Fe5Rh, (100) film, approximately 13 Å thick, with Os on the outermost Fe sites by HSE06 hybrid DFT (remark: doubtful) -> work function φ 5.16 eV
PuTe [Fm-3m], Lu substituting for Pu, 1 in 16 by GGA-PBEsol (remark: doubtful) -> substitution energy 0.08 eV